Computed values

Crystal & Symmetry & System & Functional & Remark & Seebeck coefficient α for a doping density of 1e+18/cm³ at 600 K [μV K⁻¹] & Seebeck coefficient α for a doping density of 1e+19/cm³ at 600 K [μV K⁻¹] & Seebeck coefficient α for a doping density of 1e+20/cm³ at 600 K [μV K⁻¹] & Seebeck coefficient α for a doping density of 1e+21/cm³ at 600 K [μV K⁻¹] \\
\hline
AlSnSe2 & I4/mcm, tetragonal & hole-type charge carriers & r2SCAN+SOC & The undoped crystal's own electrons and holes change the coefficient by 10 μV/K or more up to 10²¹ per cm³ at 300 K, up to 10²¹ at 600 K and up to 10²¹ at 900 K, and the second set's often at heavier doping and lower temperature too. Those values, of which some even have their sign reversed, hang on the overlap, and on giving electrons and holes the same relaxation time. r2SCAN can close a real gap. HSE06 gives these bands no gap & -7 & -7 & -7 & -7 \\
witherite (BaCO3) & Pnma & holes & HSE06+SOC & - & 779 & 580 & 382 & 185 \\
Ag2MgSiS4 & I-42m, tetragonal & hole-type charge carriers & HSE06+SOC & - & 709 & 511 & 316 & 147 \\
NaNdSe2 & R-3m & electrons & r2SCAN+SOC & - & -613 & -415 & -224 & -77 \\